First-principles data

[RPBE on r²SCAN+rVV10 geometries] wurtzite-type Al0.67Sc0.33N(0001) capacitor with Ti-terminated TiN(111) electrodes at zero bias, film thickness 16 cation planes, less abundant cation ordered in zigzag chains, rock-salt-structured TiN strained in-plane to match the film, atomically sharp interfaces, single-domain state (remark: the same calculation in HSE06 missed its lab check; the electrode is strained by up to 5.6%): electron barrier Φe at the interface with negative bound polarization charge = 0.56 eV, electron barrier Φe at the interface with positive bound polarization charge = 1.58 eV, hole barrier height for polarization directed away from the interface = 2.44 eV, hole barrier Φh at the interface with positive bound polarization charge = 1.42 eV
[PBEsol with a finer k-mesh on r²SCAN+rVV10 geometries] zero-bias MIM junction of FE Hf0.5Zr0.5O2(001) (Pca2_1) with W(110) on both sides, 8 cation planes thick, ordered alloy, bcc W strained to fit the film, abrupt single-domain model, polarization counted from cubic fluorite, with Ta in place of all the outermost cations and 1/2 O added for each outermost cation at its top interface, polarized toward the top interface (remark: the same calculation in HSE06 missed its lab check): electron barrier Φe at the interface with negative bound polarization charge = 1.33 eV, electron barrier Φe at the interface with positive bound polarization charge = 0.99 eV, hole barrier height for polarization directed away from the interface = 2.71 eV, hole barrier Φh at the interface with positive bound polarization charge = 3.05 eV